ordered ZrS0.5Se0.25Te1.25 in #6, at the lattice parameters of Mo4S2SeTe5 by HSE06 -> calculated Eg 0.00 eV
Ti8C5 in #166, +1.5% (0001) biaxial strain by r2SCAN -> volume 12.6 Å3/atom
CSi7 in #8, +1.5% biaxial strain parallel to (001), zero out-of-plane strain by PBEsol -> average nearest-neighbor distance 2.148 Å, shortest bond length from C to its first coordination sphere 1.929 Å, longest center-to-vertex distance in the C coordination polyhedron 2.113 Å
TiTaSi4 in #22, external pressure of 12 GPa by MACE-MPA-0 (machine-learned potential) -> volume 13.5 Å3/atom
LuPb2 in #139 by LDA -> density of states within about 0.2 eV of the Fermi energy 0.892 states/eV per atom
TiO2 in P3121, +0.5% uniaxial strain along [0001] by LDA -> CBM effective mass 1.16 m_e; vs measured: unstrained TiO2 (anatase, I41/amd): electron mass 1 m_e (single crystal)
GeSi5 in #12, -4.5% strain along [010], no Poisson relaxation by LDA -> average nearest-neighbor distance 2.302 Å, shortest bond length from Ge to its first coordination sphere 2.324 Å, longest center-to-vertex distance in the Ge coordination polyhedron 2.369 Å
TaSnS4, nanosheet, +1% in-plane biaxial strain by PBEsol -> average nearest-neighbor distance 2.482 Å, distance between the outermost atomic planes 2.843 Å, shortest bond length from Ta to its first coordination sphere 2.446 Å, longest center-to-vertex distance in the Ta coordination polyhedron 2.479 Å
CaCuP in #194, +3% [0001] uniaxial strain by PET-OMAD-S (machine-learned potential) -> wavenumber of the lowest-lying optical phonon at the Brillouin zone centre (negative if imaginary) 94.96 cm^-1
HgO in P3221, -1.5% biaxial strain in the (0001) plane by MACE-MPA-0+D3(BJ) (machine-learned potential) -> wavenumber of the lowest-lying optical phonon at the Brillouin zone centre (negative if imaginary) 42.90 cm^-1
Li6CuCl8 in #225 by PBE -> density of states within about 0.4 eV of the Fermi energy 0.199 states/eV per atom, spin polarisation of the electronic states near the Fermi level -73.03 %, maximum atom-resolved spin moment 0.527 μ_B
indium in #225 by r2SCAN -> density of states within about 0.2 eV of the Fermi energy 0.445 states/eV per atom, C11 42.32 GPa, C12 42.58 GPa, C44 7.45 GPa